Computed values

Calculations on an isolated slab with 6 metal-atom layers built from bulk ferroelectric Pca21 Hf0.5Zr0.5O2 in the (010) orientation (polar axis c, Hf and Zr in alternate planes, 2×1 cell, bare, doped with 2 Y for Hf and 1 O vacancy per 53 Å² cell, dopants in the middle layers) with PBEsol on r²SCAN+rVV10 geometries (remark: not checked against measurements; includes a rearrangement of a face) yield a dissolution energy of bixbyite Y2O3 with displaced host cations forming monoclinic HfO2 of -0.158 eV per Y and a magnitude of the dopant-induced change in the vacuum potential step across the slab of 0.10 eV.